{"formula": "β-Si3N4(0001) surface terminated with 6.0 NH2 and 6.0 NH per nm²", "case": "band of the symmetric Mo-Cl stretch of Cl bonded to Mo (one mode per cell) at the reacting site before the step N-MoCl4* + NH3 → N-MoCl3(NH2)* + HCl (earlier: MoCl5 binds at N-H and loses Cl as HCl; one surface proton had also moved), in-plane cell area of 1.5 nm²", "xc": "r2SCAN+rVV10", "remark": "such values missed their lab check in r2SCAN+rVV10; less sure, as it couples to atoms that were held", "harmonic wavenumber [cm-1]": 348, "harmonic wavenumber with D in place of H [cm-1]": 349}
{"formula": "reactant complex of the gas-phase reaction Al(CH3)3 + Si(OH)3(Si(OH)3) → Al(Si(OH)3)(CH3)2 + Si(OH)3(CH3)", "case": "singlet; second reactant: a molecular model of an oxygen vacancy, which is an Si-Si bond; surface modeled: silica", "xc": "ωB97M-V//ωB97X-D3(BJ)", "remark": "not checked against measurements", "enthalpy at 298 K relative to the separated reactants [kJ/mol]": -85.5}
{"formula": "unpassivated monoclinic HfO2(-111) surface", "case": "reaction MoCl5 → MoCl4* + Cl* (dissociative adsorption), A = 1.31 nm² per surface cell", "xc": "r2SCAN+rVV10", "length of the new Mo-O bond in the product [Å]": 1.75, "length of the new Cl-Hf bond in the product [Å]": 2.40}
{"formula": "solid Mn(C14H23)2 (C14H23 has SMILES CC(C)c1cc(C(C)C)c(C(C)C)[cH-]1)", "case": "molecular crystal, space group P-1, Z = 1 in the primitive cell", "xc": "PBE0-D4//rev-vdW-DF2", "remark": "the same calculation in rev-vdW-DF2 missed its lab check on differences between like compounds", "static sublimation energy (no vibrations) [kJ/mol]": 117.2, "sublimation enthalpy at 298 K (estimated as the static energy minus 2RT) [kJ/mol]": 112.3, "D4 dispersion part of the static sublimation energy [kJ/mol]": 149.7}